Ge in Si(001) at −1% strain under Te at Δμ = −0.65 eV was studied in VASP (PBE), where its E_surf equals 0.848 J/m2, its average surface stress f equals -1.24 N/m, its distance from a phase boundary equals 0.37 eV and its energy of the segregated relative to the unsegregated state equals -0.145 eV.

Within r2SCAN, germanium in the (001) face of silicon at +2 percent strain with the iodine chemical potential set to Δμ = −0.45 eV is found to have an E_surf of 0.754 J/m2, a clearing potential Δμ_clear of -1.16 eV, a distance from a phase boundary of 0.58 eV and an energy of the segregated relative to the unsegregated state of -0.0270 eV.